* amorphous oxide with a metal composition of In:Ga:Zn = 1:2:1, Zn atom (bonded to 4 O; 2.25 Å from the defect) at an O vacancy with one H 3.9 Å away (charge -1; as H on metal; the missing O was bonded to 1 In and 2 Ga; the metals nearest to the vacant site are In at 1.4 Å, Ga at 1.7 Å, Zn at 2.2 Å, Ga at 2.8 Å and Zn at 3.6 Å): LAK on r²SCAN geometries (remark: such values missed their lab check; a learned potential made the glass; metals trap two of the electrons, and in HSE06 such forms are almost never as stable as charge +1) C_Q(⁶⁷Zn) -22.8 MHz
* HfO₂ [Pca2₁], Hf-site Lu (Lu_{Hf}), charge 0, spin 1/2, about C1 symmetry, nucleus: Hf with 7 O at 2.09 to 2.22 Å, 2.12 Å from the atom with the most spin: PBEsol on HSE06 geometries (remark: a lower, rearranged state exists; the defect's images may have set the spin's place; the electron may be partly the host's own) site spin magnetisation (Voronoi-cell integration) -0.006 electrons
* isolated Co adatom on Cu(111) with 25% Ge in the top layer: transition-state theory on PBEsol with r²SCAN+rVV10's prefactor (remark: not checked against measurements; the added element's arrangement is assumed) k_hop per path along the easiest direction (T = 25 °C) 1.7e+09 s⁻¹, k_hop per path along the easiest direction (T = 100 °C) 7e+09 s⁻¹, k_hop per path along the easiest direction (T = 250 °C) 3.6e+10 s⁻¹, k_hop per path along the easiest direction (T = 400 °C) 9e+10 s⁻¹
* GaN, defect pair of a missing Ga atom and Ga-site In (v_{Ga}–In_{Ga}), charge 0, spin 3/2, about Cs symmetry, nucleus: N with 3 Ga at 1.94 Å, with the most spin: PBEsol on HSE06 geometries isotropic ¹⁴N hfcc 7.71 MHz, axial part b of the ¹⁴N hyperfine interaction (A∥ = a_iso + 2b) 9.65 MHz, ¹⁴N nuclear quadrupole coupling constant 2.44 MHz, site spin magnetisation (Voronoi-cell integration) 0.648 electrons
* adsorbed O₂ on Rh(211) (cyclopentadienyl precoverage 1.7 nm⁻²), 1.78 nm² cell: rev-vdW-DF2 (remark: it may split as it lands; the search may have missed a lower arrangement of the layer) shortest O-Rh distance (adsorbate O, surface Rh) 1.93 angstrom, r(O–O) within the adsorbate 1.40 angstrom
* polar orthorhombic (Pca21) HfO2 with Si on 3.12% of the cation sites and Ti on 3.12% of the cation sites, stress-free, one quasi-random Hf30SiTiO64 cell, uniform polarization reversal with the polar and spacer layers swapping roles: LDA (remark: not checked against measurements) polarization switching barrier 89.9 meV per formula unit, E_reversed − E_initial (dopants fixed in place) -1.2 meV per formula unit, P_s = ΔP/2 along the c axis 52.1 μC/cm²
* amorphous HfO₂ film on amorphous InGa₃Zn₂O₈, O atom (bonded to 1 H at 0.96 Å, 1 Ga at 1.85 Å and 1 In at 2.34 Å; bonded to the added H; 3.4 Å into the amorphous InGa3Zn2O8 from the interface) at C on O's site with added H (charge +7; 2.9 Å into the amorphous InGa3Zn2O8 from the interface) in a stack: HSE06 ΔSCF (remark: atoms' shifts narrowly missed their lab check; one small model of the interface; includes a wider rearrangement of the stack; an unsure alignment; atoms move off their sites) O 1s chemical shift relative to the same atom in the absence of the defect 2.74 eV
* AlRu [Pm3̄m], Os diffusion by exchange with a vacancy, on Ru's site, paired with a vacancy of Ru: optB86b-vdW on r²SCAN geometries (remark: not checked against measurements; activation energies built on it missed their lab check) barrier to long-range 3D migration 2.47 eV, highest saddle-point energy for solute jumps, relative to the most stable solute–vacancy pair 2.47 eV